Q: What does transition-state theory on optB88-vdW//r²SCAN+rVV10 give for the reaction O-H* + Hf(MeCp)2Me(OMe) → O-Hf(MeCp)2(OMe)* + CH4 (Hf(MeCp)2Me(OMe) = methoxo(methyl)bis(methylcyclopentadienyl)hafnium) at a full inhibitor layer of butanethiol (bound by BuSH + OH* → C4H9S* + H2O; 3.3 per nm²), less one molecule per cell, on a-HfO2 with a surface OH coverage of 6.7 per nm² (1.19 nm² slab cell, gas phase at 10 Pa) (remark: not checked against measurements; one patch of a glass that a learned potential made; with estimated vibrations)?
A: The log10 of the net rate per site in s⁻¹, ignoring competing reactions (150 °C) is 1.6, the log10 of the net rate per site in s⁻¹, ignoring competing reactions (250 °C) is 0.3 and the log10 of the net rate per site in s⁻¹, ignoring competing reactions (350 °C) is -0.6.

Q: What does LC-ωPBE-D3(BJ)/SMD//B3LYP-D4 give for the reaction of HF with the hafnium silicate model compound HfF3-OSi(OH)3 to break the Hf–O bond under aqueous conditions (3 additional explicit H₂O, etchant at 1 mol L⁻¹, path starting with binding of the new group at the metal center) (remark: this method missed its lab check; includes the metal's uptake of water; the metal may hold too few waters; forms with a further bridge, which can be much lower, were left out)?
A: The Gibbs energy of the reactant complex relative to the separated reactants (25 °C) is -73.4 kJ/mol, the Gibbs energy of the first transition state relative to the separated reactants (Hf-F forms, 25 °C) is -32.5 kJ/mol, the Gibbs energy of the first intermediate relative to the separated reactants (with the bond whole and a new group other than water on the metal, 25 °C) is -38.3 kJ/mol, the Gibbs energy of the second intermediate relative to the separated reactants (with the bond whole and a new group other than water on the metal, 25 °C) is -75.6 kJ/mol, the Gibbs energy of the third intermediate relative to the separated reactants (with the bond whole and a new group other than water on the metal, 25 °C) is -86.3 kJ/mol and the Gibbs energy of the fourth transition state relative to the separated reactants (Hf-O breaks, 25 °C) is -60.6 kJ/mol.

Q: What does r²SCAN+rVV10 give for the reaction TaCl5 → TaCl4* + Cl* at a full inhibitor layer of aniline (bound by aniline → C6H6N* + ½ H2; 2.0 per nm²) on clean W(110) surface (slab cell with a surface area of 1.48 nm²) (remark: the inhibitors move aside, over an unknown barrier)?
A: The Bader charge of the reacting Ta atom at the transition state is 2.32 e and the Bader charge of the reacting Cl atom at the transition state is -0.67 e.

Q: What does harmonic transition-state theory on RPBE//rev-vdW-DF2 give for Al(CH3CH(CH2)CH3)2* + TiBr4* → Al(CH3CH(CH2)CH3)2Br* + TiBr3* on the Al-terminated γ-TiAl(110) surface (remark: may include the slab's own magnetism; the program warned about an electronic state; close to its periodic image, so may depend on the cell's size)?
A: The log10 of the backward rate constant in s⁻¹ (300 °C, per site at unit coverages) is 10.3.

Q: What does r²SCAN give for a junction of two Si-terminated CaF2-type CoSi2(111) electrodes separated by a layer of O with an areal density of 3.3 atoms nm⁻² (bottom-to-top order, close-packed directions parallel, both leads aligned) (remark: an idealized interface; a lower structure may exist)?
A: The net Bader charge per area of the O is -5.5 e/nm².

Task: estimate the rev-vdW-DF2 result for O-substituted RuAl(100) (Al-terminated, one Al → O, site depth 5.8 Å) (O moves off-site on relaxation).
Answer: height of O above the clean surface's top atoms -5.79 Å, displacement of O from the lattice site 1.39 Å, distance from O to the nearest Al 1.84 Å, distance from O to the nearest Ru 2.10 Å, Bader charge of O -1.16 e and largest displacement of a host atom 0.24 Å

Task: estimate the rev-vdW-DF2//r²SCAN+rVV10 result for GaCl3 adsorbed on a full inhibitor layer of aniline (bound by aniline → C6H6N* + ½ H2; 2.6 per nm²), less one molecule per cell, on bare Mo(110) (1.54 nm² cell) (remark: not checked against measurements).
Answer: molecular adsorption energy (negative if bound) -1.52 eV

Task: estimate the r²SCAN-D4//ωB97X-D3(BJ) result for the reaction HNO3(g) + e⁻ → NO2(g) + OH⁻(g) (parent molecule: nitric acid) (remark: not checked against measurements).
Answer: thermochemical threshold energy at 0 K 0.41 eV